Calculated properties

Task: estimate the DFT-HSE06 result for an I substitutional on Se in arsenic(III) selenide (As2Se3) (space group #12) (4i Wyckoff site, 3 As neighbours, mean distance 2.58 Å) (remark: this method missed its lab check).
Answer: most positive stable charge 1 e and minimum stable charge q_min -1 e